- Mo(110)-(2×1) with 0.5 ML of O in threefold hollow sites, surface Mo atom (bonded to O and 10 Mo, and to N of the adsorbate; 1.0 Å below the adsorbate-free surface's top heavy atom) beside reacted N2O (split into N2 (on Mo) and O (on Mo)), at a coverage of 0.89/nm²: r2SCAN ΔSCF on r2SCAN+rVV10 geometries (remark: other products may be lower) E$_B$(Mo 3d5/2) (E$_F$ = 0, calibrated to one experimental line) 228.05 eV, Mo 3d5/2 BE shift from the substrate signal 0.16 eV, initial-state part of BE(Mo 3d5/2) − BE(substrate Mo 3d5/2) 0.29 eV, screening component of the substrate-referenced molybdenum 3d5/2 binding-energy shift -0.13 eV
- monoclinic HfO2(010) between Mo(110) electrodes, Mo atom (bonded to 2 O at 2.18 to 2.24 Å and 8 Mo at 2.64 to 3.22 Å; in the electrode's outer plane) in a stack: PBEsol ΔSCF on r2SCAN geometries (remark: atoms' shifts narrowly missed their lab check; one small model of the interface) E$_B$(Mo 3d5/2) relative to E$_F$, calibrated to one measured peak 228.32 eV, XPS binding-energy shift of Mo 3d referenced to the average line in the electrode's interior 0.14 eV, initial-state Mo 3d CLS (vs. electrode interior average) 0.34 eV, final-state (screening) contribution to the Mo 3d binding-energy shift, referenced to the electrode-interior average -0.20 eV